DFT results

Formula & Symmetry & Method & Formation energy from the elements [eV atom⁻¹] \\
\hline
trigonal BAl$_2$NP$_2$ & #156 & DFT-PBE & -0.48 \\
hexagonal B$_2$NP & #187 & PBE+D3(BJ) & 0.16 \\